Calculated properties

compound	case	method	result
gaseous TeOBr⁺	cation of: bromooxotellurium	ωB97M-V//ωB97X-D3(BJ)	ground-state spin multiplicity (2S + 1) 1
gaseous Ti(SH)3⁻	anion of: tris(sulfanyl)titanium	ωB97M-V//ωB97X-D3(BJ)	ground-state spin multiplicity (2S + 1) 3
gaseous Rh(CH3C(O)CHC(CH2)O)(acac)2	acac: acetylacetonate	ωB97M-V//ωB97X-D3(BJ)	spin multiplicity of the ground state 2
gaseous Rh(allyl)2⁻	anion of: bis(allyl)rhodium	ωB97M-V//ωB97X-D3(BJ)	ground-state spin multiplicity (2S + 1) 1
gaseous PO(OMe)	name: methoxooxophosphorus	ωB97M-V//ωB97X-D3(BJ)	ground-state spin multiplicity (2S + 1) 1
gaseous TiF3⁻	anion of: titanium trifluoride	ωB97M-V//ωB97X-D3(BJ)	ground-state spin multiplicity (2S + 1) 1
gaseous W(N(SiH3)2)Cl4	-	ωB97M-V//ωB97X-D3(BJ)	spin multiplicity of the ground state 2
gaseous IrO2F⁺	cation of: fluorodioxoiridium	ωB97M-V//ωB97X-D3(BJ)	ground-state spin multiplicity (2S + 1) 2
gaseous Ta(SH)4⁺	cation of: tetrakis(sulfanyl)tantalum	ωB97M-V//ωB97X-D3(BJ)	ground-state spin multiplicity (2S + 1) 1
gaseous Zn(NCO)⁺	cation of: (isocyanato)zinc	ωB97M-V//ωB97X-D3(BJ)	ground-state spin multiplicity (2S + 1) 1
gaseous OsI3⁺	cation of: osmium triiodide	ωB97M-V//ωB97X-D3(BJ)	ground-state spin multiplicity (2S + 1) 3
gaseous SbO(OH)	name: hydroxooxoantimony	ωB97M-V//ωB97X-D3(BJ)	ground-state spin multiplicity (2S + 1) 1